Calculated properties

Crystal  Space group  Case  Method  Result
GaAlSb₂  P-4m2, No. 115  temperature: 300, bands: hse06, carriers: electrons, doping: 19  AMSET without the carriers' screening of phonons (r2SCAN's bands fitted to HSE06's, with spin-orbit coupling)  POP share of the total electron scattering rate at 300 K (pure crystal) 64 %; electron POP scattering rate at 300 K (undoped crystal) 5.1 per ps; n-type electrical conductivity from AMSET at a carrier density of 10¹⁹ cm⁻³ and T = 300 K 732 S/cm; AMSET-predicted Seebeck coefficient α at 300 K for 10¹⁹ cm⁻³ electron doping -259 uV/K
Cu₃PSe₃S  Cm, No. 8  -  AMSET without the carriers' screening of phonons (r2SCAN's bands fitted to HSE06's, with spin-orbit coupling)  POP share of the total electron scattering rate at 300 K (pure crystal) 83 %; n-type power factor anisotropy at 300 K (AMSET, best-axis peak over worst-axis value at the same doping) 1.9; peak n-type thermoelectric power factor S²σ at 300 K along the most favorable axis, from AMSET 20.9 μW/(cm K²); n-type electrical conductivity from AMSET at a carrier density of 10¹⁹ cm⁻³ and T = 300 K 209 S/cm; electron mobility at n = 10¹⁹ cm⁻³ and 300 K (AMSET) 130 cm2/V·s